tetragonal ordered Mg0.5Zn0.5Se in #115, indium at the zinc position, ordered alloy by r2SCAN+rVV10 => Bader charge of the In atom in charge state +1 1.19 e